Calculated properties

D023-Ga₃Zr [I4/mmm, no. 139] (r2SCAN-optimized geometry) was studied in LAK + Boltzmann transport with a constant mean free path (remark: the same calculation in r2SCAN missed its lab check; so anisotropic that a polycrystal's value can lie far from the mean), where its ordinary weak-field Hall coefficient at 295 K (negative if electron-like) (field along a) equals -0.867 ×10⁻¹⁰ m³/C, its ordinary weak-field Hall coefficient at 295 K (negative if electron-like) (field along c) equals -0.452 ×10⁻¹⁰ m³/C and its ordinary weak-field Hall coefficient at 295 K (negative if electron-like) (averaged over directions) equals -0.729 ×10⁻¹⁰ m³/C.